DFT results

AlIn2P2As (P3m1, trigonal) by SevenNet-0 (machine-learned potential) → elastic modulus C44 21.35 GPa
WN (P63mc) by SevenNet-l3i5 (machine-learned potential) → elastic modulus C44 34.48 GPa, Poisson's ratio (Hill) 0.384, polycrystalline P-wave velocity 5.331 km s⁻¹, transverse acoustic velocity v_T in polycrystalline form 2.313 km s⁻¹, Debye temperature from elastic constants 340.2 K
CdHgSSe (P3m1) by Stillinger-Weber (force field) → elastic modulus C44 25.11 GPa, Poisson's ratio (Hill) 0.295, polycrystalline P-wave velocity 3.797 km s⁻¹, transverse acoustic velocity v_T in polycrystalline form 2.047 km s⁻¹, Debye temperature from elastic constants 228.5 K
LiScO2 (P41212) by MACE-MPA-0 (machine-learned potential) → elastic modulus C44 21.54 GPa, Poisson's ratio (Hill) 0.352